transition-state theory on optB88-vdW//r²SCAN+rVV10 run on bare Ru(0001), reaction CoCp(CO)2 → Co(C5H5)(CO)* + CO* (CoCp(CO)2 = dicarbonyl(cyclopentadienyl)cobalt) at a full inhibitor layer of (dimethylamino)trimethylsilane (bound by SiMe3(NMe2) → SiC5H14N* + ½ H2; 1.9 per nm²), 1.57 nm² cell, gas at 10 Pa (remark: not checked against measurements; from a constrained structure, not a true saddle; the inhibitors move aside, over an unknown barrier; the top may be a constrained point on the way into the layer; with estimated vibrations) finished: log10 k_fwd (k_fwd in s⁻¹, adsorbed reactant) at 250 °C = 2.8
transition-state theory on optB88-vdW//r²SCAN+rVV10 run on amorphous SiO2 with 4.1×10¹⁴ OH/cm², reaction PhPO3H2 → C6H6O3P* + H* (by O-H scission, opening one of the surface's Si-O bonds; PhPO3H2 = phenylphosphonic acid), surface cell area 1.45 nm², p = 10 Pa (remark: r2SCAN+rVV10 missed its lab check on sticking probabilities; one patch of a glass that a learned potential made; the slab has a lower form; with estimated vibrations) finished: log10 k_fwd (k_fwd in s⁻¹, adsorbed reactant) at 250 °C = -0.8
transition-state theory on rev-vdW-DF2//r²SCAN+rVV10 run on bare Cu(111), reaction HfCl4 → HfCl3* + Cl* at a full inhibitor layer of butylphosphonic acid (bound by BuPO3H2 → PC4H10O3* + ½ H2; 5.4 per nm²), 1.48 nm² cell, gas at 10 Pa (remark: not checked against measurements; from a constrained structure, not a true saddle; the inhibitors move aside, over an unknown barrier; the top may be a constrained point on the way into the layer; with estimated vibrations) finished: log10 k_fwd (k_fwd in s⁻¹, adsorbed reactant) at 250 °C = -19.6
transition-state theory on rev-vdW-DF2//r²SCAN+rVV10 run on amorphous HfO2 with 6.7×10¹⁴ OH/cm², reaction O-H* + Hf(NMe2)4 → O-Hf(NMe2)3* + HNMe2 (Hf(NMe2)4 = tetrakis(dimethylamido)hafnium) at a full inhibitor layer of 1,2,4-triazole (bound by triazole + OH* → C2H2N3* + H2O; 4.2 per nm²), surface cell area 1.19 nm², p = 10 Pa (remark: not checked against measurements; one patch of a glass that a learned potential made; with estimated vibrations) finished: log10 k_fwd (k_fwd in s⁻¹, adsorbed reactant) at 250 °C = 0.1
transition-state theory on rev-vdW-DF2//r²SCAN+rVV10 run on amorphous Si3N4 film surface with NH2 and NH site densities of 4.3 and 4.3 nm⁻², respectively, reaction [C2H3O2]* + Ti(NMe2)4 → NMe2* + [C2H3O2]Ti(NMe2)3 (Ti(NMe2)4 = tetrakis(dimethylamido)titanium) at a full inhibitor layer of acetic acid (bound by AcOH + NH2* → C2H3O2* + NH3; 4.3 per nm²), surface cell area 1.16 nm², p = 10 Pa (remark: not checked against measurements; its edge-sharing tetrahedra may be unusually reactive; one patch of a glass that a learned potential made; the slab has a lower form; with estimated vibrations) finished: log10 k_fwd (k_fwd in s⁻¹, adsorbed reactant) at 250 °C = -19.1
transition-state theory on HSE06-D3(BJ)//r²SCAN+rVV10 run on amorphous Al2O3 with 7.2 OH per nm², reaction O-[C3H9Si]* + GaMe3 → O-GaMe2* + [C3H9Si]Me (GaMe3 = trimethylgallium) at a full inhibitor layer of (dimethylamino)trimethylsilane (bound by SiMe3(NMe2) + H* → SiC3H9* + C2H7N; 2.7 per nm²), 1.11 nm² cell, gas at 10 Pa (remark: not checked against measurements; one patch of a glass that a learned potential made; the slab has a lower form; with estimated vibrations) finished: log10 k_fwd (k_fwd in s⁻¹, adsorbed reactant) at 250 °C = -8.2
transition-state theory on optB88-vdW//r²SCAN+rVV10 run on clean (110) facet of W, reaction HfCp(NMe2)3 → Hf(C5H5)(NMe2)2* + NMe2* (HfCp(NMe2)3 = (cyclopentadienyl)tris(dimethylamido)hafnium) at a full inhibitor layer of C6H6 (bound by C6H6 → C6H5* + ½ H2; 2.7 per nm²), surface cell area 1.48 nm², p = 10 Pa (remark: not checked against measurements; from a constrained structure, not a true saddle; the inhibitors move aside, over an unknown barrier; with estimated vibrations) finished: log10 k_fwd (k_fwd in s⁻¹, adsorbed reactant) at 250 °C = -19.9